KRh2P2 [I4/mmm, no. 139], r2SCAN-relaxed structure; PBEsol; a-axis ρ₀λ figure of merit in the constant-mean-free-path approximation 16.5 ×10⁻¹⁶ Ω m²; resistivity–mean free path product for transport along c, constant-λ approximation 212 ×10⁻¹⁶ Ω m²; ratio λ/⟨σ⟩ of mean free path to direction-averaged conductivity (constant λ) 23.8 ×10⁻¹⁶ Ω m²
SrPt2As2 [P2_1/c, no. 14], r2SCAN-optimized geometry with lattice parameters b < c < a; PBEsol; ratio λ/⟨σ⟩ of mean free path to direction-averaged conductivity (constant λ) 21.4 ×10⁻¹⁶ Ω m²
EuGe2-type SrGe2, r2SCAN-relaxed structure; HSE06; a-axis ρ₀λ figure of merit in the constant-mean-free-path approximation 89.6 ×10⁻¹⁶ Ω m²; resistivity–mean free path product for transport along c, constant-λ approximation 235 ×10⁻¹⁶ Ω m²; ratio λ/⟨σ⟩ of mean free path to direction-averaged conductivity (constant λ) 113 ×10⁻¹⁶ Ω m²
δ′-NbN, r2SCAN-relaxed structure; HSE06; a-axis ρ₀λ figure of merit in the constant-mean-free-path approximation 35.0 ×10⁻¹⁶ Ω m²; resistivity–mean free path product for transport along c, constant-λ approximation 23.3 ×10⁻¹⁶ Ω m²; ratio λ/⟨σ⟩ of mean free path to direction-averaged conductivity (constant λ) 30.0 ×10⁻¹⁶ Ω m²
ScHCl [R-3m], r2SCAN structure; LAK (remark: without dispersion, so weakly bound layers or chains may lie too far apart); a-axis ρ₀λ figure of merit in the constant-mean-free-path approximation 55.3 ×10⁻¹⁶ Ω m²; resistivity–mean free path product for transport along c, constant-λ approximation 7630 ×10⁻¹⁶ Ω m²; ratio λ/⟨σ⟩ of mean free path to direction-averaged conductivity (constant λ) 82.7 ×10⁻¹⁶ Ω m²
Ni3Sn4 [C2/m], r2SCAN structure, axes b < c < a; PBEsol; ratio λ/⟨σ⟩ of mean free path to direction-averaged conductivity (constant λ) 14.0 ×10⁻¹⁶ Ω m²
Ba3Al5 [P6_3/mmc, no. 194], r2SCAN-relaxed structure; HSE06; a-axis ρ₀λ figure of merit in the constant-mean-free-path approximation 40.2 ×10⁻¹⁶ Ω m²; resistivity–mean free path product for transport along c, constant-λ approximation 25.3 ×10⁻¹⁶ Ω m²; ratio λ/⟨σ⟩ of mean free path to direction-averaged conductivity (constant λ) 33.6 ×10⁻¹⁶ Ω m²
Pt2CuIn [P4/mmm, no. 123], r2SCAN-relaxed structure; PBEsol; a-axis ρ₀λ figure of merit in the constant-mean-free-path approximation 19.1 ×10⁻¹⁶ Ω m²; resistivity–mean free path product for transport along c, constant-λ approximation 11.8 ×10⁻¹⁶ Ω m²; ratio λ/⟨σ⟩ of mean free path to direction-averaged conductivity (constant λ) 15.8 ×10⁻¹⁶ Ω m²
rock salt NbC [Fm-3m, no. 225]; PBEsol (remark: not checked against measurements); product of bulk resistivity and electron mean free path, ρ₀λ, for constant mean free path 7.08 ×10⁻¹⁶ Ω m²
CuAu3 [Pm-3m, no. 221], r2SCAN-relaxed structure; HSE06; product of bulk resistivity and electron mean free path, ρ₀λ, for constant mean free path 10.8 ×10⁻¹⁶ Ω m²
NbPd2 [Immm, no. 71]; PBEsol (remark: not checked against measurements); a-axis ρ₀λ figure of merit in the constant-mean-free-path approximation 5.80 ×10⁻¹⁶ Ω m²; (ρ₀λ)_b, constant mean free path 7.72 ×10⁻¹⁶ Ω m²; resistivity–mean free path product for transport along c, constant-λ approximation 15.6 ×10⁻¹⁶ Ω m²; directionally averaged resistivity–mean free path product, constant-λ approximation 8.20 ×10⁻¹⁶ Ω m²
α-ThSi2-type LaSi2; r2SCAN (remark: not checked against measurements); a-axis ρ₀λ figure of merit in the constant-mean-free-path approximation 13.9 ×10⁻¹⁶ Ω m²; resistivity–mean free path product for transport along c, constant-λ approximation 15.2 ×10⁻¹⁶ Ω m²; directionally averaged resistivity–mean free path product, constant-λ approximation 14.3 ×10⁻¹⁶ Ω m²
LaCuSn [P63/mmc], r2SCAN structure; r2SCAN; a-axis ρ₀λ figure of merit in the constant-mean-free-path approximation 50.9 ×10⁻¹⁶ Ω m²; resistivity–mean free path product for transport along c, constant-λ approximation 135 ×10⁻¹⁶ Ω m²; ratio λ/⟨σ⟩ of mean free path to direction-averaged conductivity (constant λ) 64.3 ×10⁻¹⁶ Ω m²
La2Sn5 [Cmmm, no. 65], geometry optimized at the r²SCAN level, axis convention a < c < b; HSE06; a-axis ρ₀λ figure of merit in the constant-mean-free-path approximation 21.1 ×10⁻¹⁶ Ω m²; (ρ₀λ)_b, constant mean free path 43.0 ×10⁻¹⁶ Ω m²; resistivity–mean free path product for transport along c, constant-λ approximation 23.9 ×10⁻¹⁶ Ω m²; ratio λ/⟨σ⟩ of mean free path to direction-averaged conductivity (constant λ) 26.7 ×10⁻¹⁶ Ω m²
Hf4NiP [P4/mcc, no. 124], r2SCAN-relaxed structure; LAK; a-axis ρ₀λ figure of merit in the constant-mean-free-path approximation 22.3 ×10⁻¹⁶ Ω m²; resistivity–mean free path product for transport along c, constant-λ approximation 13.3 ×10⁻¹⁶ Ω m²; ratio λ/⟨σ⟩ of mean free path to direction-averaged conductivity (constant λ) 18.2 ×10⁻¹⁶ Ω m²
Y3Os [Pnma, no. 62], r2SCAN-optimized geometry with lattice parameters c < a < b; PBEsol; a-axis ρ₀λ figure of merit in the constant-mean-free-path approximation 33.4 ×10⁻¹⁶ Ω m²; (ρ₀λ)_b, constant mean free path 32.4 ×10⁻¹⁶ Ω m²; resistivity–mean free path product for transport along c, constant-λ approximation 30.1 ×10⁻¹⁶ Ω m²; ratio λ/⟨σ⟩ of mean free path to direction-averaged conductivity (constant λ) 31.9 ×10⁻¹⁶ Ω m²
Pt5SiSb [P4/mmm, no. 123], r2SCAN-relaxed structure; PBEsol; a-axis ρ₀λ figure of merit in the constant-mean-free-path approximation 20.9 ×10⁻¹⁶ Ω m²; resistivity–mean free path product for transport along c, constant-λ approximation 12.0 ×10⁻¹⁶ Ω m²; ratio λ/⟨σ⟩ of mean free path to direction-averaged conductivity (constant λ) 16.8 ×10⁻¹⁶ Ω m²
HfMoGe [Pnma], r2SCAN structure, axes b < a < c; PBEsol; a-axis ρ₀λ figure of merit in the constant-mean-free-path approximation 19.9 ×10⁻¹⁶ Ω m²; (ρ₀λ)_b, constant mean free path 25.5 ×10⁻¹⁶ Ω m²; resistivity–mean free path product for transport along c, constant-λ approximation 20.1 ×10⁻¹⁶ Ω m²; ratio λ/⟨σ⟩ of mean free path to direction-averaged conductivity (constant λ) 21.5 ×10⁻¹⁶ Ω m²
Sc3Rh5B2 [P4/mbm, no. 127], r2SCAN-relaxed structure; r2SCAN; a-axis ρ₀λ figure of merit in the constant-mean-free-path approximation 27.4 ×10⁻¹⁶ Ω m²; resistivity–mean free path product for transport along c, constant-λ approximation 10.2 ×10⁻¹⁶ Ω m²; ratio λ/⟨σ⟩ of mean free path to direction-averaged conductivity (constant λ) 17.5 ×10⁻¹⁶ Ω m²
Zr3Au2Al [Fd-3m, no. 227], r2SCAN-relaxed structure; LAK; product of bulk resistivity and electron mean free path, ρ₀λ, for constant mean free path 30.2 ×10⁻¹⁶ Ω m²
LaRh3B2 [P6/mmm, no. 191], r2SCAN-relaxed structure; PBEsol; a-axis ρ₀λ figure of merit in the constant-mean-free-path approximation 21.6 ×10⁻¹⁶ Ω m²; resistivity–mean free path product for transport along c, constant-λ approximation 5.32 ×10⁻¹⁶ Ω m²; ratio λ/⟨σ⟩ of mean free path to direction-averaged conductivity (constant λ) 10.7 ×10⁻¹⁶ Ω m²
Mg2Tl [P-62m], r2SCAN structure; HSE06; a-axis ρ₀λ figure of merit in the constant-mean-free-path approximation 20.6 ×10⁻¹⁶ Ω m²; resistivity–mean free path product for transport along c, constant-λ approximation 11.2 ×10⁻¹⁶ Ω m²; ratio λ/⟨σ⟩ of mean free path to direction-averaged conductivity (constant λ) 16.1 ×10⁻¹⁶ Ω m²
LuAu4 [I4/m], r2SCAN structure; LAK; a-axis ρ₀λ figure of merit in the constant-mean-free-path approximation 16.2 ×10⁻¹⁶ Ω m²; resistivity–mean free path product for transport along c, constant-λ approximation 15.8 ×10⁻¹⁶ Ω m²; ratio λ/⟨σ⟩ of mean free path to direction-averaged conductivity (constant λ) 16.1 ×10⁻¹⁶ Ω m²
Mo5SiB2 (T2), r2SCAN-relaxed structure; HSE06; a-axis ρ₀λ figure of merit in the constant-mean-free-path approximation 11.6 ×10⁻¹⁶ Ω m²; resistivity–mean free path product for transport along c, constant-λ approximation 8.55 ×10⁻¹⁶ Ω m²; ratio λ/⟨σ⟩ of mean free path to direction-averaged conductivity (constant λ) 10.4 ×10⁻¹⁶ Ω m²